Simulation summary

* TbNaO2 (R-3m): r2SCAN meta-GGA ΔEf -3.0 eV atom⁻¹
* ThNi (Pnma): r2SCAN meta-GGA calculated density 11.02 g cm⁻³, energy above the convex hull of competing phases 72 meV per atom, atomisation energy per atom 5.62 eV atom⁻¹, Fermi-level density of states 0.71 per eV per atom
* Ca2ScRuO6 (P1): r2SCAN meta-GGA magnetic moment 0.0 μB/atom
* InBF4 (I4_1/amd): r2SCAN+rVV10 magnetic moment 0.0 μB/atom